H₂S adsorbed on hydroxylated monoclinic ZrO₂(001) with 7.5 × 10¹⁴ bridging OH per cm² (molecular adsorption, coverage 0.93 nm⁻²) was studied in r2SCAN+rVV10, where its shortest bond from adsorbate S to surface Zr equals 2.99 angstrom, its O-H(surf)···S hydrogen bond length (shortest, H···S) equals 2.58 angstrom and its largest S-H bond length change upon adsorption equals 0.004 angstrom.

Within rev-vdW-DF2, a single Cu adatom on monolayer MoSe2 (remark: the same calculation in r2SCAN+rVV10 missed its lab check on metal adatoms) is found to have an energy of adsorption from the free atom (negative for stable adsorption) of -1.250 eV.

Within HSE, MoCoB [Pnma] (r2SCAN structure, axes b < a < c) is found to have a resistivity–mean free path product for transport along a, constant-λ approximation of 39.5 ×10⁻¹⁶ Ω m², a ρλ along the b axis at constant λ of 26.1 ×10⁻¹⁶ Ω m², a c-axis ρ₀λ figure of merit in the constant-mean-free-path approximation of 39.7 ×10⁻¹⁶ Ω m² and a ρλ product (constant mean free path, from the direction-averaged conductivity) of 33.8 ×10⁻¹⁶ Ω m².

N on the O site neighboring F at an interstitial site in alpha-quartz O₂Si [#154] (charge -1, spin 1/2, about C1 symmetry, nucleus: F with 1 Si at 1.72 Å, part of the defect, 2.22 Å from the atom with the most spin) was studied in HSE, where its integrated spin magnetization in the atom's Voronoi volume equals 0.080 electrons, its integrated s spin density inside the atomic PAW sphere equals 0.002 electrons and its net p-electron spin within the atom's projector augmented-wave sphere equals 0.073 electrons.

The reaction H2O(g) → O(surface) + H2(g) on slab of Si₀.₅Ge₀.₅(100)-(2×1) with each dimer atom's dangling bond saturated by one Cl and a further 19.6 O atoms adsorbed per nm² (surface area of 1.23 nm² per cell) was studied in r2SCAN+rVV10 (remark: this method missed its lab check on metals; a rebuilt layer, which a real surface needn't reach; one random arrangement of the alloy), where its average ΔE of reaction over the coverage range from zero to the present coverage equals -1.44 eV.

the gas-phase dissociative electron attachment e⁻ + In(OEt) → In⁻ + OEt was studied in r2SCAN-D4//ωB97X-D3(BJ) (remark: not checked against measurements; an atom's spin-orbit lowering may be too small; a structure keeps a stray imaginary mode), where its 0 K thermochemical threshold energy equals 2.81 eV.

Within r2SCAN + T-matrix and Boltzmann transport, Ga on Zn's site in wurtzite ZnO [P63mc] (charge +1, no free-carrier scattering, 1e20 defects/cm³) (remark: this method missed its lab check on dopants that give free carriers; the defect's scattering is probably a little low; the longest shear waves are probably too slow) is found to have an average inverse relaxation time for phonon-defect scattering at 0.5 THz of 0.0091 ns⁻¹ and an average inverse relaxation time for phonon-defect scattering at 1 THz of 0.12 ns⁻¹.

Within r2SCAN+rVV10, the reaction SiH4(g) → SiH3* + H* (dissociative adsorption) at two neighbouring rebonded atoms at a step's foot (bare Si and bare Si) on clean Si(001)-(2×1) terraces separated by rebonded SB steps (A = 4.73 nm² per surface cell) (remark: this method missed its lab check on barriers; the steps were kept buckled, though a level form with spins is lower in some methods) is found to have an activation barrier from the adsorbed state of 0.15 eV and a TS energy vs. separated reactants of -0.29 eV.

The reaction CCTBA → Co2(CO)5(C6H10)* + CO* (CCTBA = dicobalt hexacarbonyl tert-butylacetylene) on bare Ru(0001) surface (A = 1.01 nm² per cell) was studied in optB88-vdW//r2SCAN+rVV10 (remark: not checked against measurements; other bonds change too), where its reaction energy from the separated reactants to the adsorbed products, with the surface annealed equals -6.32 eV.

An In atom (bonded to 5 O; 2.94 Å from the defect) at an O vacancy holding two H (charge +2; as one H on metal and a hydroxyl; the missing O was bonded to 1 In and 3 Zn; nearest metals Zn at 1.9 Å, Zn at 2.2 Å, In at 2.3 Å, Zn at 2.8 Å and Zn at 3.1 Å) in amorphous In-Zn oxide (In:Zn = 1:5) was studied in r²SCAN (remark: such values missed their lab check, which had only other elements; a learned potential made the glass), where its ¹¹⁵In C_Q equals 131 MHz and its EFG tensor asymmetry equals 0.69.

tetragonal V₄Zn₅ [#139] was studied in r2SCAN+rVV10//rev-vdW-DF2 (remark: not checked against measurements), where its harmonic-level free energy change on formation from the elements at 200 °C equals -0.056 eV per atom, its harmonic-level free energy change on formation from the elements at 300 °C equals -0.050 eV per atom and its harmonic-level free energy change on formation from the elements at 400 °C equals -0.044 eV per atom.

Within r²SCAN, N_O in amorphous In-Ga-Zn-O (In:Ga:Zn = 1:1:4) (O site with Ga–O = 1.84 Å, Zn–O = 1.99, 2.25 Å and In–O = 2.18 Å before defect formation) (remark: a learned potential made the glass; not checked against measurements, and a related check on crystals missed; a single hole may be bound too weakly; one site in one model) is found to have a charge-state transition level (0/+1) under the CBM of 1.09 eV, a charge-state transition level (−1/0) under the CBM of 0.63 eV, a charge-state transition level (0/+1) referenced to the VBM of 0.07 eV and a charge-state transition level (−1/0) referenced to the VBM of 0.53 eV.

Within rev-vdW-DF2, the band of the scissor of NH2 bonded to Al (4 modes per cell) at the reacting site after the step N-H* + HfCl4 → N-HfCl3* + HCl on AlN(101̄0) with NH₂ and H coadsorbed one per site on all first-layer Al and N atoms respectively (in-plane cell area of 0.9 nm²) (remark: not checked against measurements; the product may have lower forms) is found to have an IIR per cell (E ⊥ surface) of 32 km/mol.

CH₃OH adsorbed on the silicon-terminated (021) face of the C49 polymorph of TiSi₂ (a axis shortest, b axis longest) was studied in rev-vdW-DF2, where its ΔZPE_ads equals 0.04 eV, its total net Bader charge summed over the adsorbate atoms equals -0.04 e, its ΔΦ (after minus before adsorption) at one adsorbate per 1.36 nm² equals -0.66 eV and its maximum harmonic vibrational wavenumber of the adsorbate equals 3312 cm⁻¹.

the triply charged cation [Ru(C₃H₄N₂)₂(H₂O)₄]³⁺ in water (octahedral, doublet, ligand bound by 2 ring N, protonated at ring N ×2; ligand, in any protonation state: pyrazole) was studied in B3LYP-D4/C-PCM with 12 explicit outer waters, where its average Ru–N(ring) bond length equals 2.018 angstrom, its mean Ru–O(H2O) bond length equals 2.084 angstrom, its nHB donated to outer-shell waters equals 10 and its hydrogen-bond number NHB (donor: outer waters, acceptor: solute) equals 1.

A free-standing 0.99 nm thick (110) film of CuAl2 [I4/mcm] (9 atomic layers, both faces Al-terminated and cut 1.35 Å above the next Al layer, with 4.9 N atoms/nm² adsorbed in an ordered layer on the top face) was studied in PBEsol on rescaled r2SCAN geometries (remark: this method missed its lab check on elements' work functions), where its work function Φ averaged over both faces equals 4.43 eV.

Within PBE0-D3(BJ)//ωB97X-D3(BJ), the gas-phase dissociative electron attachment e⁻ + B(NH2)3 → B(NH2)2 + NH2⁻ (remark: not checked against measurements) is found to have a 0 K thermochemical threshold energy of 4.65 eV.

Within ωB97M-V/C-PCM//B3LYP-D4, the aqueous cleavage of the Si-O bond of Si-OH at a corner of the cage Si4O6, whose other corners bear H (a cluster model of SiO2) by HF with H3O⁺ (associative reaction path, 1 M etchant as a preformed complex, 3 added explicit waters) (remark: this method missed its lab check; in ωB97M-V/SMD it lies below a neighboring minimum, so is no barrier from that side) is found to have a ΔG‡(TS2, H transfer) measured from the separated reactants at 25 °C of 48.0 kJ/mol.

cubic LiMg₂Tl [#225] (relaxed using the r2SCAN functional) was studied in r2SCAN + Boltzmann transport with a constant mean free path (remark: this method missed its lab check; the lattice has imaginary phonons at 295 K in one or more functionals; the bands' parts of the mean Hall coefficient nearly cancel, so unequal scattering could change even its sign), where its 1/(e·abs(mean RH)) at 295 K equals 4.45 ×10²² cm⁻³ and its Hall mobility per nm of mean free path at 295 K equals 0.581 cm²/Vs.

Within LAK ΔSCF on r2SCAN geometries, an In atom (neighbours O at 2.01, 2.06, 2.16 and 2.22 Å; nearest metal Zn at 3.02 Å; 2.54 Å from the defect) at an O vacancy (charge +2; the missing O was bonded to 3 In; nearest metals In at 2.5 Å, In at 2.5 Å, In at 2.5 Å, In at 3.3 Å and Zn at 3.4 Å) in amorphous oxide with a metal composition of In:Ga:Zn = 2:1:2 (remark: not checked against measurements; a learned potential made the glass; includes a lasting rearrangement of the glass; without the cell's charged background, about 0.2 eV higher per unit of positive charge) is found to have an indium 3d core-level binding energy minus its mean value in the film without defects of 0.71 eV.

Pca2₁ HfO₂ with 6.25% Si on the cation sites (biaxially strained (+1%) (111) film, single Hf₃₀Si₂O₆₄ SQS, coherent polarization reversal by exchange of the polar and nonpolar spacer layers) was studied in r2SCAN+rVV10, where its volume per cation site (TS) equals 34.42 Å^3 and its theoretical band-gap energy (at the transition state) equals 5.34 eV.

Within ωB97M-V/SMD//B3LYP-D4 with 12 explicit outer waters, the binding of the CH₂N₅⁻ anion to [Fe(CH₃N₅)(OH)(H₂O)₄]²⁺ yielding [Fe(CH₃N₅)₂(OH)₂(H₂O)₂]⁺ + H₂O in water (ligand, in any protonation state: 5-aminotetrazolate) (remark: this method missed its lab check; the method's mean absolute error on like measurements is 1.8 log units) is found to have a base-10 logarithm of the binding constant K at 25 °C of 2.6 and a ΔG° of reaction at 25 °C of -14.6 kJ/mol.

Within r²SCAN, Hf on the Mg site in cubic MgO [#225] (remark: the spin is unsure) is found to have a number of unpaired spins in charge state +2 of 0.0, a number of unpaired spins in charge state +1 of 1, a number of unpaired spins in charge state 0 of 2, a local magnetic moment on the Hf atom in charge state +1, within its PAW sphere of 0.68 μ_B and a local magnetic moment on the Hf atom in charge state 0, within its PAW sphere of 1.16 μ_B.

An O atom (bonded to 4 In; 3.84 Å from the defect) at interstitial H (charge -1; as H on metal; nearest metals In at 1.8 Å, Ga at 2.4 Å, In at 2.6 Å, In at 3.2 Å and Zn at 3.4 Å) in amorphous In-Ga-Zn oxide (In:Ga:Zn = 2:1:1) was studied in HSE06 on r2SCAN geometries (remark: such values missed their lab check; a learned potential made the glass; usually not the lowest form at this charge; includes a lasting rearrangement of the glass; the sign means little, as η is near 1), where its nuclear quadrupole coupling constant C_Q of ¹⁷O equals -2.90 MHz.